Simulation summary

r2SCAN+rVV10 gives the etch step (*Si)(*SiH)2SiH + H(g) → (*SiH)2SiH2 + *Si• (H• breaking the Si-Si back bond) on Si(110) with a monolayer of H (one on each outermost Si atom) (1.25 nm² cell) a ΔZPE of reaction, from isolated reactants to product of 0.19 eV.
r2SCAN+rVV10 predicts that the reaction O-H* + O-Si(SiCl3)Cl2* → (O)2Si(SiCl3)Cl* + HCl (later ligand exchange; following O-H* + Si2Cl6 → O-Si(SiCl3)Cl2* + HCl; the grafted Si is bonded to one O of the surface; SiCl3 = trichlorosilyl) on amorphous SiO₂ with 4.1 OH/nm² (1.45 nm² cell) (remark: may be largely strain; one patch of a glass that a learned potential made) has a zero-point vibrational contribution to the energy of reaction to the separated products of -0.13 eV.
r2SCAN+rVV10 gives the etch step (*N)2SiF2 + H2O(g) → (*N)SiF2(OH) + *NH (H2O breaking the Si-N back bond; once the site has reacted with 1 HF; the site also has a dative bond to *NH) on amorphous Si₃N₄ surface terminated with 4.3 NH₂ and 4.3 NH per nm² (at the Si that starts bonded to F at 1.64, F at 1.68, N at 1.86, N at 1.96 and N at 1.97 Å, whose 1.96 Å bond breaks, 1.16 nm² cell) (remark: its edge-sharing tetrahedra may be unusually reactive; one patch of a glass that a learned potential made; one site of one small amorphous model; other bonds change too; the surface is metastable, as it has a lower form) a ΔZPE of reaction, from isolated reactants to product of 0.15 eV.
r2SCAN+rVV10 gives the reaction BH2* → BH* + H* (decomposition of an adsorbed fragment; the group's H moves to a surface Si atom that is three or more bonds from its site, and its B atom bonds to a surface Si atom that is two bonds from its site) at the two atoms of one dimer (Si-BH2 and Ge-H) on Si(001)-(2×1), bare except at the reaction site (2.36 nm² cell) (remark: the starting surface may have a lower form) a zero-point vibrational energy (ZPVE) correction to the reaction energy of -0.01 eV.